* fcc Ag(111)/Ir(111) bimetal junction with fcc Ir, bottom-to-top order, 12:13 surface-cell match, maximum strain 1.3%, 16° twist between close-packed rows of successive crystals: RPBE (remark: the same calculation in r2SCAN missed its lab check; an idealized interface) Wad of the Ag/Ir interface with Ag below 1.74 J/m²
* OH-covered Cu₂O(100) (5.6 bridging OH per nm²), a model for native Cu oxide, reaction Ru(tmm)(CO)3 → Ru(tmm)(CO)2* + CO (Ru(tmm)(CO)3 = tricarbonyl(trimethylenemethane)ruthenium) at a full inhibitor layer of butylphosphonic acid (bound by BuPO3H2 + OH* → PC4H10O3* + H2O; 5.6 per nm²), less one molecule per cell,, 1.43 nm² surface unit cell: optB88-vdW//r2SCAN+rVV10 (remark: not checked against measurements; a structure isn't fully relaxed; a surface atom is drawn up, over an unknown barrier; from a constrained structure, not a true saddle; the reference layer relaxed to a lower form) ETS relative to the separated reactants 3.21 eV, activation barrier from the adsorbed state 4.04 eV, transition-state energy difference between the inhibited and uninhibited surfaces (inhibited − uninhibited, each at its best site) 2.55 eV
* adsorbed CH₃C(CH₃)NH on Mo(321): r2SCAN+rVV10//rev-vdW-DF2 (remark: the same calculation in rev-vdW-DF2 missed its lab check) adsorption energy, with more negative values meaning stronger binding -2.60 eV, formation energy referenced to gas-phase CH₄, NH₃ and H₂ 0.92 eV
* CH₂NCH₂ on Ni-terminated δ-Ni₂Si(100), indexed with b < a < c: rev-vdW-DF2 net adsorbate charge (Bader partitioning of the electron density) -0.35 e, adsorption-induced work function shift Δφ for a surface area of 1.05 nm² per adsorbate -0.34 eV, maximum harmonic vibrational wavenumber of the adsorbate 3033 1/cm
* gas-phase reaction SiH3(NsBu2) + HF → SiH2F(NsBu2) + H2: PBE0-D3(BJ) enthalpy of reaction at 298 K -135.5 kJ mol⁻¹, reaction entropy at a temperature of 298 K and a pressure of 1 bar -33 J/(mol K)
* clean (001) face of TiSi₂ in the C54 structure, C atom (bonded to H and 2 C; one of 4 alike) of intact adsorbed CoCp2, areal coverage of 0.64 per square nanometer: PBEsol ΔSCF on r2SCAN+rVV10 geometries (remark: its lab check passed, but had no case like this; the thin slab distorts; the surface is metastable, as it has a lower form; partly dissociated, with a bond stretched by over 18%; a charge-transfer final state, so the main line may lie higher) C 1s BE (vs. EF, one-point calibration to experiment) 283.79 eV
* amorphous InGaZnO₄ cooled from the melt at 3 K/ps, O atom (bonded to 1 In, 2 Ga and 1 Zn; 3.26 Å from the defect) at an O vacancy (charge 0; the missing O was bonded to 3 In; nearest metals In at 1.9 Å, In at 2.0 Å, In at 2.1 Å, Zn at 2.9 Å and Ga at 3.4 Å): HSE06 on r2SCAN geometries (remark: such values missed their lab check; a learned potential made the glass) ¹⁷O quadrupole coupling constant (C_Q) 1.72 MHz
* pristine ruthenium (0001) substrate, intact adsorbed CH3, areal coverage of 0.99 per square nanometer: r2SCAN on r2SCAN+rVV10 geometries WF after adsorption 4.69 eV